DFT results

According to r2SCAN+rVV10, SO2F2 (sulfuryl difluoride) (Fmm2) has a net magnetic moment of 0.00 μB per atom.
At the r2SCAN+rVV10 level, the (101) surface of Li2MgCl4 (Imma) shows a surface energy of 0.32 J/m².
According to HSE06, NaCuCdSiSe4 (I-4) has a calculated least direct gap of 2.13 eV and a calculated band gap with spin-orbit coupling of 2.09 eV.
According to r2SCAN, LiCuAl2S4 (P21) has a density-of-states mass of the electrons of 0.34 mₑ, a density-of-states mass of the holes of 2.44 mₑ, an electrons' least distance to the next band, among the states near their edge of 0.14 eV, an electron mass in the lightest direction of 0.31 mₑ, an electron mass in the heaviest direction of 0.38 mₑ and a distance from the electrons' edge to the other spin's of 0.00 eV.
According to r2SCAN+rVV10, RuReSiO8 (C2221) has a density of 4.22 g/cm³, an energy above competing phases of 82 meV/atom and a cohesive energy of 5.61 eV/atom.
At the r2SCAN level, Ta4Ru (I4/m) shows a net magnetic moment of 0.00 μB per atom.
At the r2SCAN level, Ag2CrO4 (Pnma) shows a density of 5.75 g/cm³, an energy above competing phases of -54 meV/atom and a cohesive energy of 4.11 eV/atom. As measured, Ag2CrO4 (Pnma) has a density of 5.625 g/cm³ (298 K).
At the r2SCAN level, Mn2C (Pbcn) shows a shear modulus of 92 GPa and a Young's modulus of 231 GPa.
According to r2SCAN+rVV10, Sc4Ge7Cl (Cmcm) has a density of 5.45 g/cm³, an energy above competing phases of 36 meV/atom, a cohesive energy of 4.69 eV/atom and a states at Fermi level of 0.33 per eV per atom.
According to PBEsol, Li11Ti24N36 (Pmmm) has a net magnetic moment of 0.00 μB per atom.
According to r2SCAN, CoNiSi2 (P21) has a bulk modulus of 230 GPa.
According to r2SCAN, the (010) surface plane of Pb2AcBr2F5 (C2/m) has a surface energy of 0.07 J/m².